First-principles data

formula; space group; theory; result
PbSn4O9; C2, No. 5; DFT-LDA; calculated smallest direct gap 2.608 eV
LiSr2AgP2; P-6m2, No. 187; HSE06 hybrid DFT; "calculated smallest direct gap 1.470 eV; hole mass (harmonic mean over directions) 0.184 m_e"